{"compound": "hydroxylated monoclinic HfO2(-111) with 2.3×10¹⁴ cm⁻² terminal and 2.3×10¹⁴ cm⁻² bridging OH groups", "system": "reaction O-H* + HfI4 → O-HfI3* + HI (first ligand exchange), surface supercell of 1.31 nm²", "method": "r2SCAN+rVV10", "Bader charge on the reacting H atom in the transition state [e]": 0.24, "Bader charge on the reacting Hf atom in the transition state [e]": 2.33, "Bader charge on the reacting I atom in the transition state [e]": -0.27}
{"compound": "amorphous Si3N4 with 4.3 NH2 and 4.3 NH per nm²", "system": "reaction N-H* + HfCp(NMe2)3 → N-Hf(C5H5)(NMe2)2* + HNMe2 (HfCp(NMe2)3 = (cyclopentadienyl)tris(dimethylamido)hafnium) at a full inhibitor layer of trichloro(propyl)silane (bound by Si(nPr)Cl3 + H* → SiC3H7Cl2* + HCl; 2.6 per nm²), less one molecule per cell,, 1.16 nm² cell", "method": "r2SCAN+rVV10", "remark": "one patch of a glass that a learned potential made; the slab has a lower form", "Bader charge on the reacting H atom in the transition state [e]": 0.46, "Bader charge on the reacting Hf atom in the transition state [e]": 2.37}
{"compound": "amorphous Al2O3 surface bearing 7.2 OH groups per nm²", "system": "reaction [C6H5N]H* + Hf(NMe2)4 → [C6H5N]Hf(NMe2)3* + HNMe2 (Hf(NMe2)4 = tetrakis(dimethylamido)hafnium) at a full inhibitor layer of aniline (bound by aniline + OH* → C6H6N* + H2O; 4.5 per nm²), less one molecule per cell,, supercell area of 1.11 nm²", "method": "r2SCAN+rVV10", "remark": "one patch of a glass that a learned potential made; the slab has a lower form", "Bader charge on the reacting H atom in the transition state [e]": 0.45, "Bader charge on the reacting Hf atom in the transition state [e]": 2.43}
{"compound": "amorphous SiO2 with 4.1 OH groups per square nanometer", "system": "reaction O-H* + O-SiPh(OMe)2* → (O)2SiPh(OMe)* + MeOH (later ligand exchange; following O-H* + SiPh(OMe)3 → O-SiPh(OMe)2* + MeOH; the grafted Si is bonded to one O of the surface), surface supercell of 1.45 nm²", "method": "r2SCAN+rVV10", "remark": "one patch of a glass that a learned potential made", "Bader charge on the reacting H atom in the transition state [e]": 0.64, "Bader charge on the reacting Si atom in the transition state [e]": 3.20}
{"compound": "hydroxylated anatase TiO2(001), with 4.7 terminal OH per nm²", "system": "reaction O-H* + HfCl4 → O-HfCl3* + HCl (first ligand exchange), 1.28 nm² cell", "method": "r2SCAN+rVV10", "Bader charge on the reacting H atom in the transition state [e]": 0.53, "Bader charge on the reacting Hf atom in the transition state [e]": 2.54, "Bader charge on the reacting Cl atom in the transition state [e]": -0.62}
{"compound": "TiN(111), with a full layer of O in the places of the next N, and H on one O in three", "system": "reaction O-H* + HfCl4 → O-HfCl3* + HCl at a full inhibitor layer of trimethoxy(propyl)silane (bound by Si(nPr)(OMe)3 + H* → SiC5H13O2* + CH4O; 1.8 per nm²), less one molecule per cell,, 1.62 nm² cell", "method": "r2SCAN+rVV10", "Bader charge on the reacting H atom in the transition state [e]": 0.42, "Bader charge on the reacting Hf atom in the transition state [e]": 2.54, "Bader charge on the reacting Cl atom in the transition state [e]": -0.42}
{"compound": "hydroxylated monoclinic ZrO2(001), with 7.5 bridging OH per nm²", "system": "reaction O-H* + AlMe2(OiPr) → O-AlMe(OiPr)* + CH4 (first ligand exchange), 1.07 nm² cell", "method": "r2SCAN+rVV10", "Bader charge on the reacting H atom in the transition state [e]": 0.39, "Bader charge on the reacting Al atom in the transition state [e]": 2.49, "Bader charge on the reacting C atom in the transition state [e]": -0.58}